compound  space group  functional  result  experiment
MnSn3S6  No. 11  r2SCAN  density-of-states mass of conduction electrons 1.5 m₀; effective density of states in the conduction band at 300 K 4.6e+19 per cm³; CB1–CB2 separation within the CBM spin channel 0.13 eV; hole effective mass 3.5 m₀; m_h* (DOS) 4.0 m₀; VB effective density of states at 300 K 2e+20 per cm³  -
CeNiSn  No. 62  r2SCAN  Ce 5d projected DOS at the Fermi level (states/eV per Ce atom) 0.61; Ce 4f projected DOS at the Fermi level (states/eV per Ce atom) 1.33; Ni 3d projected DOS at the Fermi level (states/eV per Ni atom) 0.56; Sn 5s projected DOS at the Fermi level (states/eV per Sn atom) 0.020; Sn 5p projected DOS at the Fermi level (states/eV per Sn atom) 0.49  -
K3NdAc2Se6  C2/m  r2SCAN+rVV10  density-of-states mass of conduction electrons 1.1 m₀; effective density of states in the conduction band at 300 K 3e+19 per cm³; energy separation to the next conduction band 0.35 eV; hole effective mass 1.5 m₀; m_h* (DOS) 1.9 m₀; VB effective density of states at 300 K 6.6e+19 per cm³  -
Ca4SnS5  I4/mmm  r2SCAN  average volume per atom 23.5 Å³/atom  -
Mn5Fe3  No. 65  r2SCAN+SOC  MAE/V 0.38 MJ/m³; MAE 0.030 meV per magnetic atom; anisotropy field 0.94 T; dimensionless magnetic hardness (κ) 0.68; theoretical limit of the magnetic energy product (BH)_max 206 kJ/m³; spin-only saturation magnetization μ₀M_s 1.02 T  -
C16H13BrO2  Cc  r2SCAN+rVV10  calculated smallest direct gap 2.01 eV  -
Co3Mn(PO4)4  Pm  r2SCAN+U  elastic modulus c44 54.8 GPa; elastic modulus c55 55.0 GPa; elastic modulus c66 41.3 GPa; elastic modulus c15 3.9 GPa; elastic modulus c25 7.0 GPa; elastic modulus c35 -4.7 GPa  -
Zr2Se3  No. 15  r2SCAN  spectral reflectance R(λ) at 450 nm 26 %; spectral reflectance R(λ) at 550 nm 22 %; spectral reflectance R(λ) at 633 nm 23 %; spectral reflectance R(λ) at 650 nm 26 %  -
C8H12MgN2O8  P21/c  r2SCAN+rVV10  average volume per atom 8.0 Å³/atom  -
LaY3In2  No. 26  r2SCAN  magnetic moment 0.30 Bohr magnetons per atom  -
Pt2InBi2  No. 11  r2SCAN  shear modulus μ 16.4 GPa; Young's modulus E 45.7 GPa; Poisson ratio (ν) 0.39; volumetric mass density 12.2 g/cm^3; bulk modulus B 67.6 GPa; universal elastic anisotropy index 2.7  -
CaTa2O6  No. 12  HSE06  calculated E_g 5.87 eV  CaTa2O6 (phase not stated): band gap 4.0 eV